## BaMg₂Ag₂ intermetallic [I4/mmm, tetragonal]
r²SCAN results
nearest neighbours (Mg–Ag): 2.86 Å
nearest neighbours (Ba–Ag): 3.54 Å

## VCrRhIr intermetallic [Pmmm, orthorhombic]
r²SCAN results
field gradient Vzz (V): 1.04 ×10²¹ V/m²
field gradient's asymmetry (V): 0.92
quadrupole coupling size (V): 1.31 MHz
highest NQR line (V): 0.255 MHz
field gradient Vzz (Cr): -1.51 ×10²¹ V/m²
field gradient's asymmetry (Cr): 0.56

## RhPd₆Pt₅ intermetallic [Immm, orthorhombic]
r²SCAN results
mean spins with what they induce (Rh): 1.24 μB

## LaRuIrGe2 [I-4m2]
r²SCAN results
states at Fermi level with spin-orbit coupling: 0.46 per eV per atom

## ScPSe₂S₂ [P1̄, triclinic]
r2SCAN+rVV10 results
elastic constant (C45): 1.3 GPa
elastic constant (C46): -0.5 GPa
elastic constant (C56): 1.8 GPa

## sodium lithium indium fluoride Na₂LiInF₆ [P2₁/c, monoclinic]
r²SCAN results
formation energy: -2.97 eV per atom

## actinium indium telluride AcInTe₂ [R3̄m, rhombohedral]
r2SCAN+rVV10 results
volume: 39.1 Å³ per atom

## silver bismuth oxide AgBi₃O₆ [Cmc2₁, orthorhombic]
r²SCAN results
colour CIELAB (L*): 50
colour CIELAB (a*): 7
colour CIELAB (b*): -4
colour CIELAB (C*): 8